Computed values

At the RPBE at r2SCAN's lattice level, an O interstitial in indium gallium zinc oxide in P2/m (Ga/Zn row ordering, q = +1, point group C1, approximately Cs) shows a bond length O-O (at the defect) of 1.404 Å.
According to r2SCAN+rVV10, an O atom (in O2; bonded to O, and to Ir of the surface) of reacted O3 (split into O2 (on Ir) and O (on Ir)) on adsorbate-free Ir (111) facet (θ = 0.98 nm⁻²) (remark: other products may be lower) has a bond length O-O of 1.44 Å, a bond length O-Ir (to the surface) of 1.98 Å and a height above the adsorbate-free surface's top heavy atom of 1.9 Å.
According to r2SCAN+rVV10, an O atom (bonded to O and 2 Hf of the surface) of adsorbed atomic O on monoclinic HfO2(-111) hydroxylated to 2.3 bridged and 2.3 terminal OH groups/nm² (θ = 0.76 nm⁻²) has a bond length O-O (to the surface) of 1.48 Å, a shortest bond length O-Hf (to the surface) of 2.12 Å, a longest bond length O-Hf (to the surface) of 2.33 Å and a height above the adsorbate-free surface's top heavy atom of -0.3 Å.
According to r2SCAN+rVV10, an O atom (in O2; bonded to O, and to C of the surface) of reacted O3 (split into CH3O (with CH3 from the slab, with no bond to the surface) and O2 (on C and Si)) on amorphous SiO2 with 4.1 Si-CH3 groups/nm² (θ = 0.69 nm⁻²) (remark: one small patch, and a learned potential made the glass; other products may be lower) has a bond length O-O of 1.48 Å, a bond length O-C (to the surface) of 1.44 Å and a height above the adsorbate-free surface's top heavy atom of -0.6 Å.